{"formula": "CaGeO3", "sg": "C2/c", "case": "(001) surface, 10.7 Å film", "xc": "rigid-ion Morse (force field)", "specific surface energy [J/m2]": 1.14}
{"formula": "Hf4Zr4Mo3WIr4", "sg": "P-43m", "xc": "HSE06", "calculated energy gap [eV]": 0.00}
{"formula": "Ga3Al2P4Sb", "sg": "Imm2", "xc": "r2SCAN", "volume [Å^3/atom]": 21.9}
{"formula": "AgGaO2", "sg": "Pna2_1", "case": "substitutional zinc impurity at the gallium site, sublattice concentration 1/8", "xc": "r2SCAN", "net magnetic moment of the simulation cell (spin only) [μB]": 1, "highest spin moment of any atom [μB]": 0.132}
{"formula": "cubic Laves phase TiCo2", "case": "substitutional rhenium impurity at the titanium site, Re doping level: 12.5%", "xc": "LDA", "DOS within ~0.4 eV of E_F [states/eV per atom]": 1.476, "net magnetic moment of the simulation cell (spin only) [μB]": 0.008, "highest spin moment of any atom [μB]": 0.001}
{"formula": "RuAuZn2", "sg": "P4/mmm", "case": "neutral vacant zinc site, vs. pure elements, 32 atoms/cell", "xc": "PBEsol", "energy of formation [eV]": 2.27}
{"formula": "Sc4Rh2PdZn", "sg": "R-3m", "case": "substitutional zirconium impurity at the scandium site (next to 1 Pd, 4 Rh and 3 Zn), sublattice concentration 1/16", "xc": "r2SCAN+SOC", "DOS within ~0.4 eV of E_F [states/eV per atom]": 0.573}
{"formula": "Tl2MnBr2Cl4", "sg": "I4/mmm", "xc": "vdW-DF-cx", "magnetic moment [Bohr magnetons per atom]": 0.33}